Task: estimate the DFT-LDA result for Mn2Co2SiGe (P-3m1) (2 + 2 superlattice).
Answer: bulk modulus 231 GPa

Q: What does PET-MAD-S 1.6 (machine-learned potential) give for W4BC (#29) (2 + 2 superlattice)?
A: The bulk modulus is 307 GPa.

Q: What does SevenNet-0 (machine-learned potential) give for NiLaSiN (#129)?
A: The bulk modulus is 136 GPa.

Q: What does HSE06 hybrid DFT give for ordered Pd2Te0.5S0.5 (#187) (1 + 1 superlattice)?
A: The bulk modulus is 129 GPa.

Q: What does SevenNet-0 (machine-learned potential) give for AlGaTe2 (P4/mmm) (1 + 1 superlattice)?
A: The bulk modulus is 44 GPa.

Q: What does MACE-MPA-0 (machine-learned potential) give for Al4PtNi (#123) (1 + 1 superlattice)?
A: The bulk modulus is 110 GPa.

Q: What does vdW-DF-cx give for CdZnFr2As2 (#187) (1 + 1 superlattice)?
A: The bulk modulus is 29 GPa.

Task: estimate the PET-OMat-S (machine-learned potential) result for MnFe2Ge (P4/mmm).
Answer: bulk modulus 168 GPa

Task: estimate the DFT-LDA result for ordered Fe2In0.5Ga0.5 (#164) (1 + 1 superlattice).
Answer: bulk modulus 178 GPa

Task: estimate the DFT-LDA result for NaCl-type indium monoselenide.
Answer: bulk modulus 65 GPa
Measurements on InSe (Fm-3m) find a bulk modulus of 51.2 GPa (rock-salt, high-pressure phase, equation of state extrapolated to zero pressure, powder XRD).

Q: What does DFT-LDA give for Pt4Fe2WMo (#123) (1 + 1 superlattice)?
A: The bulk modulus is 283 GPa.

Task: estimate the DFT (PBEsol) result for Sc4CdMgO2 (#166) (1 + 1 superlattice).
Answer: bulk modulus 90 GPa